Calculations on a nanosheet of orthorhombic AuInTe₂ in Pccm (4 layers) with PET-OMat-S+D3(BJ) (machine-learned potential) yield a cleavage energy of 0.44 J/m².

Calculations on a nanosheet of monoclinic MoReS₃Te in Pm (3 layers) with rVV10 yield a cleavage energy of 0.54 J/m².